Simulation summary

formula; symmetry; theory; stiffness matrix element C11 [GPa]; stiffness matrix element C12 [GPa]; stiffness matrix element C13 [GPa]; stiffness matrix element C33 [GPa]; stiffness matrix element C44 [GPa]; stiffness matrix element C14 [GPa]
Al1 Ga1 La1 Ni1; R3m, rhombohedral; r2SCAN; 173; 55.1; 43.5; 137; 43.9; 19.6